Task: estimate the r2SCAN+U result for trigonal Sr<sub>3</sub>YFe<sub>2</sub>O<sub>9</sub> in P-3m1.
Answer: Bader partial charge averaged over Sr sites 1.63 e, Bader partial charge averaged over Y sites 2.16 e, Bader partial charge averaged over Fe sites 1.98 e and Bader partial charge averaged over O sites -1.23 e

Task: estimate the r2SCAN+rVV10 result for rhombohedral Ce<sub>2</sub>BiI<sub>2</sub> in R-3m.
Answer: net magnetic moment μ 0.00 μB/atom